Simulation summary

Crystal	Space group	Case	Method	Remark	Result
tetragonal intermetallic Tc2Al	I4/mmm, No. 139	wavelength: 350, thickness: 10	PBEsol, for the best-conducting or the mean polarisation	above a zero of ε1 at 0.77 eV that is too damped to count	lowest plasmon energy ħω_p (highest-conductivity or averaged polarization) 18.08 eV
orthorhombic Gd3GaO (gadolinium gallium oxide)	Pnma, No. 62	temperature: 300	r2SCAN	-	four-phonon contribution to the total scattering rate of heat-carrying phonons at 300 K (BTE, r2SCAN) 4.4 %; thermal-conductivity-weighted median phonon mean free path at 300 K from r2SCAN BTE calculations 29.5 nm
Mg3CdS4	Pmn21	-	r2SCAN	-	D_calc 2.79 g/cm3; energy above the convex hull of competing phases 17 meV/atom; cohesive energy 3.70 eV per atom
orthorhombic RbLuZnSe3 (rubidium lutetium zinc selenide)	Cmcm, No. 63	gap: own, wavelength: 589, thickness: 500	r2SCAN with independent particles and r2SCANh's gap, at 589 nm	-	sub-direct-gap refractive index n(589 nm) 2.381; double refraction at 589 nm (if that is longer than the direct-gap wavelength) 0.151
Sr2ZnAl7	P4mm	spin-orbit: if heavy	r2SCAN	-	r2SCAN resistivity of a square wire of width 8 nm at 300 K, including any spin-orbit correction 32.9 micro-ohm cm
RhSnS	P21/c	-	r2SCAN	-	lattice thermal conductivity κa at 300 K from r2SCAN BTE calculations 14.53 W/(m·K); lattice thermal conductivity along the b axis at 300 K (BTE, r2SCAN) 13.67 W/(m·K); lattice thermal conductivity along [001] at 300 K obtained by solving the BTE with r2SCAN force constants 14.46 W/(m·K); thermal-conductivity-weighted median phonon mean free path at 300 K from r2SCAN BTE calculations 127.3 nm; r2SCAN-BTE orientationally averaged lattice thermal conductivity at 300 K in the isotopically pure limit 14.46 W/(m·K); four-phonon contribution to the total scattering rate of heat-carrying phonons at 300 K (BTE, r2SCAN) 2.5 %
Cu3InO6	Cmmm	-	r2SCAN+U	-	net magnetization 0.0 Bohr magnetons per atom
monoclinic GeV3O9	Cc, No. 9	-	r2SCAN+U, with HSE06's ε∞	-	static dielectric constant ε0 11
ilmenite-type magnesium metastannate	-	-	HSE06	-	ΔHf -2.1 eV per atom
tetragonal Ga2AlP3 (gallium aluminum phosphide)	I-4m2, No. 119	-	r2SCAN	-	compression modulus 89 GPa
monoclinic BaCuInF7 (barium copper indium fluoride)	C2/c, No. 15	-	r2SCAN	-	calculated VBM–CBM gap 2.1 eV
hexagonal intermetallic Sr2Ga3Sn	P6/mmm, No. 191	-	r2SCAN	-	width of the hyperbolic energy window 0.00 eV; metric chroma (C*) 11; L* colour parameter 76.9; a* value -4; b* 10; smallest principal plasma frequency ħω_p 2.61 eV
Ca10Bi4O3	I4/mmm	-	r2SCAN+rVV10	-	D_calc 5.21 g/cm3; energy above the convex hull of competing phases 82 meV/atom; cohesive energy 4.16 eV per atom; N(EF) 0.38 per eV per atom
monoclinic lithium scandium tungstate	C2/c, No. 15	carriers: electrons	HSE06 with spin-orbit coupling where it matters, at 300 K	-	HSE06 electron DOS mass 4.23 m_e
monoclinic ScTe3 (scandium telluride)	P2_1/m, No. 11	-	r2SCAN+rVV10	-	compression modulus 28 GPa
tetragonal AgCuHgSnTe4	I-4, No. 82	-	r2SCAN	-	EPC constant λ at a p-type doping level of 0.05 holes/atom (r2SCAN) 0.144; logarithmic average phonon frequency ω_log at 0.05 holes per atom in r2SCAN 5.9 meV; superconducting critical temperature Tc at a hole doping of 0.05 per atom (anisotropic theory, r2SCAN) 0.0 K; superconducting critical temperature Tc at a hole concentration of 0.05 per atom in r2SCAN 0.0 K
V3Zn	Pm-3n	start: r²SCAN	G0W0@r2SCAN	-	hot-electron lifetime at 2 eV (G0W0) 4.3 fs; inelastic mean free path (IMFP) of 2 eV electrons from G₀W₀ 0.9 nm; hot-hole lifetime at 2 eV (G0W0) 3.0 fs; inelastic mean free path (IMFP) of 2 eV holes from G₀W₀ 0.5 nm; inelastic mean free path (IMFP) of 5 eV electrons from G₀W₀ 0.4 nm
ZnSc2O4	Fd-3m	-	r2SCAN+rVV10	-	calculated minimum vertical gap between the valence and conduction bands 3.65 eV
stannite Cu2CdSiTe4	I-42m, No. 121	-	r2SCAN+rVV10, harmonic	-	frequency of the lowest-lying optic mode at the Brillouin-zone centre (r²SCAN, imaginary taken as negative) 42 cm^-1; highest Γ-point phonon frequency without LO-TO splitting (r2SCAN) 356 cm^-1; lowest phonon frequency at cell-doubling wave vectors from r2SCAN (negative values denote imaginary modes) 36 cm^-1; most negative vibrational frequency with the r2SCAN meta-GGA (0 if all frequencies are real) 0 cm^-1; ω_max (r2SCAN) 363 cm^-1; r2SCAN phonon frequency averaged over all modes 141 cm^-1
trigonal ZrTa2C3 (zirconium tantalum carbide)	P-3m1, No. 164	-	r2SCAN	-	ΔHf -0.8 eV per atom
tetragonal Pt4Si (platinum silicide)	P4/nmm, No. 129	-	r2SCAN	-	ΔHf -0.5 eV per atom
rhombohedral Hf2Nb2C3 (hafnium niobium carbide)	R-3m, No. 166	(10-14)-oriented surface	r2SCAN	-	surface formation energy 2.5 J m⁻²
Sr3ZnTa2O9	P-3m1	-	r2SCAN	-	volume per atom 13 Å³/atom
Pr2CdO2	I4/mmm	-	r2SCAN	-	shear modulus μ 27 GPa; Young's modulus of elasticity 71 GPa
orthorhombic Ca2NiAlO5 (calcium nickel aluminum oxide)	Ima2, No. 46	-	r2SCAN	-	net magnetization 0.1 Bohr magnetons per atom
monoclinic intermetallic NdCuAg(31-2) slab	C2/m, No. 12	-	r2SCAN	-	surface formation energy 1.1 J m⁻²
orthorhombic Gd3AlO6 (gadolinium aluminum oxide)	Cmc2_1, No. 36	-	HSE06	-	HSE06 maximum zone-center phonon frequency without the non-analytical term correction 746 cm^-1
rhombohedral Fe3Se8 (iron selenide)	R-3, No. 148	-	r2SCAN	-	D_calc 5.76 g/cm3; energy above the convex hull of competing phases 66 meV/atom; cohesive energy 3.31 eV per atom; N(EF) 0.35 per eV per atom
monoclinic KNbO2(SeO4)·H2O	P2_1/c, No. 14	temperature: 300	Boltzmann equation in the hybrid HSE06	-	direction-averaged lattice thermal conductivity κ_lat at 300 K from the HSE06 phonon BTE 1.12 W/(m·K); lattice thermal conductivity along the least conductive direction at 300 K (BTE, HSE06) 0.93 W/(m·K); max/min LTC anisotropy at 300 K (DFT-HSE06 + BTE) 1.31; average phonon broadening relative to mode frequency at 300 K from the BTE with the HSE06 hybrid functional 5.70 %; coherence (tunnelling) conductivity normalised to total κL at 300 K (HSE06 + BTE) 43.00 %
hexagonal intermetallic YRh2Zn3	P6/mmm, No. 191	-	r2SCAN	-	net magnetization 0.0 Bohr magnetons per atom
monoclinic Ba5Bi2O2 (barium bismuth oxide)	Cc, No. 9	wavelength: 850, thickness: 1500, diameter: 30, bias: 3, gap: HSE06, bands: hse06	a photodiode's simulation (drift-diffusion, with HSE06's gap and carriers and r2SCAN+rVV10's spectrum)	-	PD bandwidth 4.20 GHz; QE at 850 nm 100 %; bandwidth-efficiency product 4.20 GHz; J_sat 432.8 A/cm²
V2Fe3Si	I41/amd	-	r2SCAN	-	ΔHf -0.2 eV per atom